{"compound": "rutile TiO2 supercell (16 formula units) with 1 Y and 1 P substituting for Ti atoms", "system": "lowest-energy configuration in the search, zero-stress geometry, symmetry P1, a ≤ b along the parent rutile axes", "method": "DFT (LDA)", "remark": "not checked against measurements; the rutile cell can't hold a distortion that may lower it; undoped rutile TiO2 comes out much too soft; includes local shifts around the defects", "mean polar displacement Δ_Ti along a [Å]": 0.001, "average polar shift of Ti in the b direction [Å]": 0.019, "average Ti polar off-centering along c [Å]": 0.042}
{"compound": "perovskite BaTiO3 with 1 Mg for Ti and 1 O vacancy in 8 formula units", "system": "lowest arrangement found, stress-free, space group Cm, pseudocubic axes a ≤ b ≤ c", "method": "DFT-PBEsol", "remark": "not checked against measurements; includes local shifts around the defects", "mean polar displacement Δ_Ti along a [Å]": 0.055, "average polar shift of Ti in the b direction [Å]": 0.055, "average Ti polar off-centering along c [Å]": 0.072}
{"compound": "(Lu + F)-doped rutile TiO2 (16-f.u. cell, 1 Ti replaced with Lu, 1 O replaced with F)", "system": "most stable configuration found, cell and ions fully relaxed, Cm symmetry, ideal rutile axes (a ≤ b)", "method": "r²SCAN+rVV10", "remark": "not checked against measurements; the rutile cell can't hold a distortion that may lower it; undoped rutile TiO2 comes out much too soft; includes local shifts around the defects", "mean polar displacement Δ_Ti along a [Å]": 0.007, "average polar shift of Ti in the b direction [Å]": 0.007, "average Ti polar off-centering along c [Å]": 0.007}
{"compound": "rutile TiO2 supercell (16 formula units) with 1 Nd and 1 Ta substituting for Ti atoms", "system": "most stable configuration found, cell and ions fully relaxed, Cm symmetry, ideal rutile axes (a ≤ b)", "method": "r²SCAN+rVV10", "remark": "not checked against measurements; the rutile cell is partly reconstructed; the rutile cell can't hold a distortion that may lower it; undoped rutile TiO2 comes out much too soft; includes local shifts around the defects", "mean polar displacement Δ_Ti along a [Å]": 0.010, "average polar shift of Ti in the b direction [Å]": 0.010, "average Ti polar off-centering along c [Å]": 0.057}